Calculated properties

Al3PAs2 (I-4m2), (001) biaxial strain, ε = +1% / r²SCAN / strain along the (001) plane normal: -0.976 %
LiBaSeH (P4/nmm) / r2SCAN+D4 (remark: without LO-TO splitting) / highest phonon wavenumber at q = 0 (without LO–TO splitting): 725 cm-1
Cs4OCl2 (I4/mmm) / SevenNet-l3i5 (machine-learned potential) / mean atomic volume: 41.5 Å³/atom
FeCuN (P4/nmm) / HSE06 (remark: doubtful) / Hill shear modulus: 66.62 GPa / E_VRH: 173.4 GPa / elastic stiffness constant C11: 294.9 GPa / elastic stiffness constant C12: 72.12 GPa / elastic stiffness constant C13: 103.4 GPa / elastic stiffness constant C33: 183.8 GPa
Fe6SnGe (P4/mmm), using the Fe6AlGe cell parameters / LDA (VWN) / net magnetic moment μ: 1.54 μB per atom
Zn3S2Se (Cmc21) / evGW0@r2SCAN / calculated E_gap: 3.61 eV
BaZrCu (P4/nmm), using the BaZrPt cell parameters / r2SCAN+SOC / density of states within about 0.2 eV of the Fermi energy: 1.123 states/eV per atom
Sr6PtAg (Amm2) / r²SCAN / formation enthalpy: -0.34 eV/atom